DFT results

GaIn<sub>4</sub>P<sub>2</sub>As<sub>3</sub> [C2], (100)-oriented surface, film 18.7 angstroms in thickness
functional: r²SCAN
mean distance to the nearest neighbour: 2.517 Å
distance between the film's outermost nuclei: 17.94 Å
shortest distance between two atoms: 2.373 Å

CoI<sub>3</sub> [C2/m], two-dimensional crystal, 2 ML
functional: r²SCAN+rVV10
mean distance to the nearest neighbour: 2.590 Å
height between the outermost atoms: 9.448 Å
mean spacing of the layers: 6.504 Å

Bi<sub>2</sub>AuSr, (100)-oriented film, ≈7-Å-thick layer with the outermost Sr substituted by Ca, indices in the ordered crystal's lattice basis
functional: PBEsol
mean distance to the nearest neighbour: 3.032 Å
height between the outermost atoms: 5.269 Å
distance from a replaced site to the nearest atom of the rest of the film: 3.175 Å

W<sub>2</sub>Zr<sub>2</sub>C<sub>3</sub> [R-3m], (11-20)-oriented surface, film 4.7 angstroms in thickness
functional: r²SCAN
mean distance to the nearest neighbour: 2.080 Å
distance between the film's outermost nuclei: 3.201 Å
shortest distance between two atoms: 1.932 Å

Ge<sub>2</sub>SnF<sub>8</sub> [C2/m], two-dimensional crystal, 2 ML
functional: r²SCAN+rVV10
mean distance to the nearest neighbour: 1.929 Å
height between the outermost atoms: 7.695 Å
mean spacing of the layers: 4.955 Å

ZnRh<sub>2</sub>Y<sub>2</sub> [Immm], (010)-oriented surface, film 11.6 angstroms in thickness
functional: r²SCAN
mean distance to the nearest neighbour: 2.630 Å
distance between the film's outermost nuclei: 10.88 Å
shortest distance between two atoms: 2.437 Å

L12 Rh<sub>3</sub>Ta, (111)-oriented surface, film 6.7 angstroms in thickness
functional: r²SCAN
mean distance to the nearest neighbour: 2.659 Å
distance between the film's outermost nuclei: 4.347 Å
shortest distance between two atoms: 2.644 Å

Hf4C2AsTe [P-6m2], (11-20) surface, 8.6 Å film
functional: r²SCAN
mean distance to the nearest neighbour: 2.362 Å
distance between the film's outermost nuclei: 8.290 Å
shortest distance between two atoms: 2.166 Å

Mo<sub>2</sub>Sc<sub>2</sub>C<sub>3</sub> [C2/m], (001)-oriented surface, film 15.5 angstroms in thickness
functional: r²SCAN
mean distance to the nearest neighbour: 2.101 Å
distance between the film's outermost nuclei: 13.70 Å
shortest distance between two atoms: 1.922 Å

PdAsS [P2<sub>1</sub>3], (001)-oriented surface, film 5.9 angstroms in thickness
functional: r²SCAN
mean distance to the nearest neighbour: 2.298 Å
distance between the film's outermost nuclei: 4.275 Å
shortest distance between two atoms: 2.224 Å

SrSiAs2 [I-42d], (110) surface, 7.5 Å film
functional: HSE06
mean distance to the nearest neighbour: 2.475 Å
distance between the film's outermost nuclei: 6.454 Å
shortest distance between two atoms: 2.205 Å

Pb3SeTe2 [P4/nmm], (110) surface, 9.6 Å film
functional: HSE06
mean distance to the nearest neighbour: 3.099 Å
distance between the film's outermost nuclei: 6.488 Å
shortest distance between two atoms: 2.947 Å